Computed values

compound	symmetry	case	theory	result
antarcticite (CaH12O6Cl2)	-	nitrogen incorporated on the oxygen sublattice (N_{O}) (3-fold site), 1 out of 12	GGA-PBEsol	cell spin magnetic moment 1 μB
TiAl3-type Pd3In	I4/mmm	Co substituting for Pd (site 1 of 2), 1 in 24	MACE-MPA-0 (machine-learned potential)	energy of substitution 0.98 eV
Nb2TaHf3C6	C2/m	(010) facet, 14.4 Å thin film	BEEF-vdW	electronic density of states near the Fermi level (within about 0.2 eV) 0.318 states/eV per atom
GaScY6N8	P2/m	neutral nitrogen vacancy (V_{N}) (site 1 of 4), 32-atom cell, μi = μi(pure element)	r²SCAN	E_f 3.10 eV
Cs2TeCl4I2	I4/mmm	-	HSE	median optical transition energy E_med 5.614 eV
Ra2CaWO6	Fm-3m	(110) surface, 12.0 Å film	MS0	EA 2.20 eV
AuSbOS	P21	neutral sulfur vacancy (V_{S}) (3-fold site), 32-atom cell, μi = μi(pure element)	r²SCAN	E_f 0.99 eV
CoFe6	R-3m	neutral iron vacancy (V_{Fe}) (next to 3 Co and 5 Fe), Co-rich environment, 28 atoms per supercell	MACE-MPA-0 (machine-learned potential)	E_f 2.14 eV
Ru5NbSi4	P4/mmm	(110) facet, 8.2 Å thin film	GGA-PBEsol	electronic density of states near the Fermi level (within about 0.2 eV) 0.539 states/eV per atom
Eu2CN2Cl2	C2/m	(100) surface, 4.7 Å film	GGA-PBEsol	magnetic moment 2.00 μ_B/atom
AlPdCaSi2	I-4m2	-	N12	cell volume per atom 16.8 Å^3/atom
ZnHg2BeSeTe3	Pm	-	HSE	cell volume per atom 28.6 Å^3/atom